When initially unpassivated InP(110) with iodine adsorbed to an areal density of 5.4 atoms/nm² (1.47 nm² supercell) is calculated with r²SCAN+rVV10 (remark: a rebuilt layer, which a real surface needn't reach; from a provisional projection), the bond-averaged ICOHP before surface treatment for the retained back bonds to phosphorus of a raised surface indium atom binding 2 added I is -5.06 eV and the average ICOHP of the intact In–P back bonds after modification for a lifted surface In atom bonded to 2 added I is -3.52 eV.